DFT results

We ran r2SCAN on r2SCAN+rVV10 geometries on a surface Ir atom (bonded to O and 9 Ir, and to Ge of the adsorbate; 1.1 Å below the adsorbate-free surface's top heavy atom; one of 2 alike) beside reacted GeH4 (split into GeH2 (on Ir) and 2 × H (on Ir)) on 0.25 ML O(fcc)/Ir(111)-(2×2) (coverage 0.98 per nm²) (remark: other products may be lower) and found that its Bader charge of Ir (ground state) is 0.07 e and its Bader charge of Ir (with the core hole, counting its charge) is -0.08 e.